Task: estimate the result of a mean-field microkinetic model on rev-vdW-DF2 (worse than guessing on published processes) for thermal ALD of Ir on Ir(100) from Ir(C2H4)2Cp, then O2, then H2 (doses: 10 Pa for 2 s then 100 Pa for 10 s then 100 Pa for 10 s, with 5 s purges) (remark: this model missed its lab check; the model has no sink for the precursor's carbon, so any that stays limits growth; no sign that the precursor is stable; the precursor may go on decomposing, so the real window may end far lower; the film may be impure; near this end, the outcome rests on a by-product's vapour pressure, which is very unsure).
Answer: highest temperature of the ALD window, scanned from 50 to 400 °C 350 °C

Task: estimate the result of a mean-field microkinetic model on rev-vdW-DF2 (worse than guessing on published processes) for Mo grown on Mo(111) by thermal ALD from bis(ethylbenzene)molybdenum followed by O3 and then H2 (doses: 10 Pa for 2 s then 100 Pa for 10 s then 100 Pa for 10 s, with 5 s purges, PhEt: ethylbenzene) (remark: this model missed its lab check; the precursor already loosens a ligand as it lands; the model has no sink for the precursor's carbon, so any that stays limits growth; no sign that the precursor is stable; saturation is unsure, as dense layers rebuild the surface; rests on which adsorbates are assumed to crowd each other; the precursor may go on decomposing, so the real window may end far lower; the film may be impure; by-products leave only because the model's crowding weakens their binding).
Answer: highest temperature of the ALD window, scanned from 50 to 400 °C 400 °C

Q: What does a mean-field microkinetic model on rev-vdW-DF2 (worse than guessing on published processes) give for the Cu(acac)2/purge/NH3/purge/H2/purge recipe for thermal ALD of Cu on Cu(111) (doses: 10 Pa for 2 s then 100 Pa for 10 s then 100 Pa for 10 s, with 5 s purges, acac: acetylacetonate) (remark: this model missed its lab check; the precursor already loosens a ligand as it lands; the model has no sink for the precursor's carbon, so any that stays limits growth; no sign that the precursor is stable; the precursor may go on decomposing, so the real window may end far lower; the film may be impure; the window has gaps)?
A: The highest temperature of the ALD window, scanned from 50 to 400 °C is 400 °C.